Calculated properties

ScGe2SbS5 in P3m1
functional: rVV10
harmonic average of the effective mass of holes over crystal directions: 1.336 m_0

(010)-oriented SrCl2 surface in Pnnm, #58, film 13.3 angstroms in thickness
functional: GGA-PBE
CBM depth below vacuum: 2.41 eV

(010)-oriented SnGeSi surface in Cm, #8, 6.3 Å thick hydrogen-passivated film
functional: HSE
CBM depth below vacuum: 3.11 eV

ordered YTa0.5Nb0.5O4 in C2, #5, Ba-on-Y substitution (site 2 of 2), 1 out of 4
functional: GGA-PBE
substitutional energy: 5.16 eV